Calculated properties

| Formula | Case | Theory | Remark | Result |
|---|---|---|---|---|
| isolated slab with 6 metal-atom layers built from bulk P42/nmc ZrO₂ in the (001) orientation | indexed on a 3.6 × 3.6 × 5.2 Å cell, with 4 H2O taken up on each face per 26 Å² cell | one-shot HSE06 on r2SCAN+rVV10 orbitals and geometries | the same calculation in r2SCAN+rVV10 missed its lab check; it may have no barrier to the lower form; only metastable | specific surface energy (mean of both faces, relative to the crystal and free H2O at 0 K) -0.5 J/m^2; reaction energy per H₂O taken up by the bare film (negative if exothermic) -0.704 eV |
| unsupported 12-cation-layer slab model of the (101̄0) surface of α-Al₂O₃ (corundum, R3̄c) | indexed on a 4.8 × 4.8 × 13.0 Å cell, with 6 HF taken up on each face per 62 Å² cell | r2SCAN+rVV10 | not checked against measurements | specific surface energy (mean of both faces, relative to the crystal and free HF at 0 K) -1.1 J/m^2; excess energy over the bulk corundum-type α phase (space group R3̄c) and isolated HF at 0 K -173.1 meV per cation; reaction energy per HF taken up by the bare film (negative if exothermic) -2.396 eV |